r2SCAN+rVV10 gives Cd4TeSeS2 in I-4 a net spin moment of 0.0 μ_B/atom.

DFT (r2SCAN) predicts that CaTiAs2 in R-3m has a net spin moment of 0.0 μ_B/atom.

DFT (r2SCAN) gives the (116) surface plane of TiCr$_{2}$Ni$_{9}$ in I4/mmm, #139 a work function Φ of 4.8 eV.

PBEsol+DMFT at 600 K with a fixed double counting, paramagnetic predicts that Mn$_{2}$VGa in Fm-3m, #225 (double counting: fixed, bands: pbesol, kelvin: 600) has an E$_{g}$ (DMFT, paramagnetic) of 0.0 eV, a correlation-induced mass enhancement calculated with DMFT of 3.26, a linear specific-heat coefficient γ (DMFT, per f.u.) of 44.9 mJ/(mol K²), a DMFT local moment m$_{loc}$ on long timescales of 1.69 μ_B and a max. local √⟨m_z²⟩ (DMFT) of 2.61 μ_B.

DFT (r2SCAN) predicts that SrGa2Se4 in Cccm has a bulk modulus of 33 GPa.

DFT (r2SCAN) predicts that the (001) surface plane of Co$_{2}$Si in Pnma, #62 has a specific surface energy of 2.2 J/m^2.

hybrid DFT (HSE06) predicts that Ba$_{2}$ZnSi$_{2}$O$_{7}$ in C2/c, #15 has a calculated smallest valence-to-conduction band separation at the same k-point of 6.07 eV and a calculated SOC-corrected band gap of 5.92 eV.

r2SCAN+U gives MgHg$_{2}$Se$_{3}$ in Cmc2$_{1}$, #36 a formation enthalpy of -0.6 eV/atom.

DFT (r2SCAN) predicts that the (103) surface plane of HfZrCo$_{4}$B$_{4}$ in P4/mmm, #123 (no spin) has a work function Φ of 4.3 eV.

DFT (r2SCAN) gives Ti$_{2}$Mn$_{4}$Al$_{3}$ in I4/mmm, #139 a formation enthalpy of -0.3 eV/atom.

DFT (r2SCAN) gives La2NiCu3 in Imm2 a density ρ of 7.21 g/cm^3, a decomposition energy (negative if stable) of 10 meV atom⁻¹, a cohesive energy (E$_{coh}$) of 4.24 eV/atom and a total DOS at the Fermi energy of 0.76 per eV per atom.

HSEsol gives MgZn3S4 in P-43m a net spin moment of 0.0 μ_B/atom.

r2SCAN+rVV10 predicts that CaSn$_{4}$Te$_{5}$ in R-3m, #166 has a net spin moment of 0.0 μ_B/atom.

DFT (r2SCAN) gives the (31-2) surface plane of Mg$_{4}$ZnO$_{5}$ in C2/m, #12 a valence band maximum below the vacuum level of 5.2 eV.

DFT (r2SCAN) gives the (011) surface of Mn2Pd3 in Cmmm a specific surface energy of 1.8 J/m^2.

the RPA on the volume (on PBEsol's orbitals) predicts that NaPd$_{3}$H$_{2}$ in P4/mmm, #123 has a RPA atomic volume of 11.22 Å^3/atom.

DFT (PBEsol) gives the (10-10) surface plane of HfZr$_{2}$Rh$_{3}$ in P-3m1, #164 a work function Φ of 3.7 eV.

r2SCAN+rVV10 gives Ga$_{2}$AlAsSe$_{2}$S in Cm, #8 a formation enthalpy of -0.7 eV/atom.

r2SCAN+Gutzwiller predicts that VW$_{3}$ in Fm-3m, #225 has a mass enhancement in the Gutzwiller approximation of 1.03, a Sommerfeld coefficient γ per formula unit in the Gutzwiller approximation of 3.9 mJ/(mol K²) and a √⟨m_z²⟩ on the most magnetic site (DFT+Gutzwiller) of 1.70 μ_B.

DFT (r2SCAN) predicts that CuAl$_{3}$P$_{2}$Se$_{2}$ in P-4m2, #115 has an atomic volume of 21 Å^3/atom.

r2SCAN+U predicts that GaV3O8 in Cm (remark: the magnetic order is undecided) has a largest local moment of 0.86 μ_B, a μ_0M_s of 0.17 T and an E(lowest non-FM order) − E(FM) of 1 meV per magnetic atom.

DFT (r2SCAN) predicts that NiAs-type RhBi in P6$_{3}$/mmc, #194 has a net spin moment of 0.0 μ_B/atom.

DFT (r2SCAN) gives Pr2SnSi2S8 in Cc (remark: 4f levels left out) a calculated bandgap energy of 2.4 eV.

r2SCAN+D4 gives the (210) surface of C6N4 in P21/c a specific surface energy of 0.2 J/m^2.